According to vdW-DF-C09, a (001)-oriented tetragonal Sc₂TaNbGe₂ surface [P4̄m2] (22.1 Å thick layer) (remark: doubtful: it includes the strain energy of another functional's geometry) has a surface formation energy of 1.37 J/m².
According to PBEsol, the (10-10) surface of NbMoSi [P-62m] (17.9 Å film) has a surface formation energy of 2.97 J/m².
According to MS-B86bl, a (110)-oriented orthorhombic HfTi₃Ga₂ surface [Pmc2₁] (9.5 Å thick layer) (remark: doubtful: it includes the strain energy of another functional's geometry) has a surface formation energy of 2.00 J/m².
According to r2SCAN, a (100)-oriented tetragonal CdZn₄O₅ surface [I4̄] (7.3 Å thick layer) has a surface formation energy of 1.53 J/m².
According to HISS, the (100) surface of Ag4In5 [C2/m] (5.0 Å film) (remark: doubtful: it includes the strain energy of another functional's geometry) has a surface formation energy of 0.61 J/m².
According to MS0, a (100)-oriented orthorhombic CdSnO₃ surface (11.2 Å thick layer) (remark: doubtful: it includes the strain energy of another functional's geometry) has a surface formation energy of 1.22 J/m².
According to PBEsol, a (110)-oriented tetragonal Ti₂TaZn surface [P4/mmm] (9.1 Å thick layer) (remark: doubtful: the cells may differ in a second way, such as a distortion that only some of them made, so their differences needn't come from the stated change) has a surface formation energy of 2.13 J/m².
According to optB88-vdW, a (112̄0)-oriented trigonal Ti₃TaAl₂C₂ surface [P3m1] (4.6 Å thick layer) (remark: doubtful: it includes the strain energy of another functional's geometry) has a surface formation energy of 2.67 J/m².
According to HSE06, the (110) surface of AuGa [Pnma] (6.2 Å film) (remark: doubtful: it includes the strain energy of another functional's geometry) has a surface formation energy of 0.81 J/m².
According to r2SCAN+SOC, the (110) surface of Mg2Rh3In [P4/mmm] (6.6 Å film) has a surface formation energy of 1.66 J/m².
According to PET-OMat-S (machine-learned potential), a (112̄0)-oriented trigonal Ag₂Cu₇ surface [P3̄1m] (6.8 Å thick layer) has a surface formation energy of 1.27 J/m².
At the PET-OMat-S (machine-learned potential) level, a (112̄0)-oriented trigonal RbK₃Na₂As₂ surface [P3m1] (13.3 Å thick layer) shows a surface formation energy of 0.27 J/m².
At the HSE06 level, a (110)-oriented monoclinic Ti₃Te₄ surface [C2/m] (10.7 Å thick layer) (remark: doubtful: it includes the strain energy of another functional's geometry) shows a surface formation energy of 0.60 J/m².
At the vdW-DF3-opt1 level, the (11-20) surface of BaPd2Ge [P63/mmc] (10.9 Å film) (remark: doubtful: it includes the strain energy of another functional's geometry) shows a surface formation energy of 0.98 J/m².
At the PET-MAD-S 1.6 (machine-learned potential) level, the (010) surface of Ga2Al3As4Sb [Imm2] (8.2 Å film) shows a surface formation energy of 0.73 J/m².
According to HSE06, a (010)-oriented monoclinic Pt₂NiCuAl₆ surface [Cm] (4.1 Å thick layer) (remark: doubtful: it includes the strain energy of another functional's geometry) has a surface formation energy of 1.56 J/m².
At the r2SCAN level, a (110)-oriented tetragonal La₅PtZn₄ surface [P4/mmm] (10.5 Å thick layer) shows a surface formation energy of 0.81 J/m².
According to HSE06, a (110)-oriented cubic AgSnSb surface [F4̄3m] (7.1 Å thick layer) (remark: doubtful: it includes the strain energy of another functional's geometry) has a surface formation energy of 0.42 J/m².
According to WC, the (10-10) surface of Au3Cu [R-3m] (8.2 Å film) (remark: doubtful: it includes the strain energy of another functional's geometry) has a surface formation energy of 1.54 J/m².
According to r2SCAN, a (010)-oriented monoclinic TaNbMoP₃ surface [Cm] (6.5 Å thick layer) has a surface formation energy of 2.50 J/m².
At the HSE06 level, a (001)-oriented orthorhombic DyNiIn₂ surface [Cmcm] (3.7 Å thick layer) (remark: doubtful: it includes the strain energy of another functional's geometry) shows a surface formation energy of 1.37 J/m².
According to PBEsol+SOC, a (112̄0)-oriented trigonal Ce₂O₂S surface [P3̄m1] (7.8 Å thick layer) has a surface formation energy of 1.10 J/m².
At the r2SCAN level, the (110) surface of ZrPtZn2 [F-43m] (6.7 Å film) shows a surface formation energy of 1.49 J/m².
At the SevenNet-l3i5 (machine-learned potential) level, the (110) surface of Ta3NbMn2 [P4/mmm] (8.7 Å film) shows a surface formation energy of 1.82 J/m².
According to mBEEF, a (112̄0)-oriented rhombohedral Cd₄ZnS₅ surface [R3m] (8.1 Å thick layer) (remark: doubtful: it includes the strain energy of another functional's geometry) has a surface formation energy of 0.36 J/m².
According to HSE06, a (110)-oriented tetragonal VW₂Ge₃Si₃ surface [I4mm] (9.1 Å thick layer) (remark: doubtful: it includes the strain energy of another functional's geometry) has a surface formation energy of 2.25 J/m².
According to SevenNet-0 (machine-learned potential), a (100)-oriented tetragonal Hf₂CrSi₂ surface [P4/mbm] (16.0 Å thick layer) has a surface formation energy of 2.49 J/m².
According to HSE06, a (101̄0)-oriented trigonal PbSnS₂ surface [P3̄m1] (8.3 Å thick layer) (remark: doubtful: it includes the strain energy of another functional's geometry) has a surface formation energy of 0.27 J/m².
According to MACE-MPA-0 (machine-learned potential), the (11-20) surface of ScMoO2 [R-3m] (10.6 Å film) has a surface formation energy of 0.77 J/m².
According to r2SCAN, the (10-10) surface of AgCrTe2 [R-3m] (5.7 Å film) has a surface formation energy of 0.47 J/m².
According to SevenNet-0+D3(BJ) (machine-learned potential), the (010) surface of RbCO2 [Pbam] (22.6 Å film) has a surface formation energy of 1.22 J/m².
According to PET-OMat-S (machine-learned potential), a (001)-oriented monoclinic Sc₂Mo₂C₃ surface [C2/m] (5.2 Å thick layer) has a surface formation energy of 1.80 J/m².